Simulation summary

Compound & Symmetry & Functional & Result \\
\hline
TiLi & #129 & DFT-r2SCAN & bulk resistivity × MFP, basal plane 14.01 10⁻¹⁶ Ω m²; c-axis resistivity–mean free path product 10.55 10⁻¹⁶ Ω m² \\
Hf2Zr2O & P4/mmm & DFT-PBEsol & bulk resistivity × MFP, basal plane 10.71 10⁻¹⁶ Ω m²; c-axis resistivity–mean free path product 10.46 10⁻¹⁶ Ω m²; polycrystalline Poisson's ratio ν (Hill average) 0.277; longitudinal acoustic velocity (polycrystalline average) 4.824 km s⁻¹; shear sound speed (polycrystalline) 2.680 km s⁻¹; Debye temperature from elastic wave velocities 339.5 K \\